First-principles data

DFT-r2SCAN predicts that HfGeTiO₆ (space group No. 44) has a CBM effective mass of 0.68 mₑ.
DFT-PBEsol predicts that Sn₂ScAuO₆ (space group No. 25) has an E_form of -1.55 eV per atom.
DFT-PBEsol gives SnS2 (space group P42/mnm) a lowest q = 0 optical phonon frequency ν_opt (minus sign if imaginary) of -78.14 cm-1.
GFN1-xTB (tight binding) predicts that ordered Hf₀.₂₅Ti₀.₇₅O₂ (space group No. 8) (-1% (100) biaxial strain) (remark: doubtful) has a reciprocal of the direction-averaged inverse hole effective mass of 4.171 mₑ.